Simulation summary

Compound	Symmetry	System	Theory	Remark	Result
2H-TaS2	-	Te incorporated on the S sublattice, 1 in every 16 substituted	HSE06+D3(BJ)	doubtful: the cells may differ in a second way, such as a distortion that only some of them made, so their differences needn't come from the stated change	substitution energy 1.16 eV
Li2O(010) slab	Pnma	9.3 Å thin film	DFT (PBEsol)	-	EA 1.19 eV
Cu3Co(11-20) slab	P-6m2	3.7 Å thin film	DFT (r2SCAN)	doubtful	electronic density of states near the Fermi level (within about 0.2 eV) 0.455 states/eV per atom
CsLiMgS2	I-4m2	(100) surface, 6.2 Å film	SCAN+rVV10	-	calculated direct gap Eg,dir 2.111 eV